When the reaction MoI4(g) + 2 HCHO(g) → Mo(s) + 2 CO(g) + 4 HI(g) is calculated with CCSD(T) with measured sublimation enthalpies, the 298 K reaction enthalpy is 0.01 eV.
When the reaction Ru(dmpd)2(g) + 4 chd(g) → Ru(s) + 4 cyclo[CH2CH2CH2CH2CHCH](g) + 7/3 C6H6(g) (chd: 1,3-cyclohexadiene, dmpd: 2,4-dimethylpentadienyl) is calculated with ωB97M-V with measured sublimation enthalpies (remark: this method missed its lab check), the 298 K reaction enthalpy is -4.82 eV.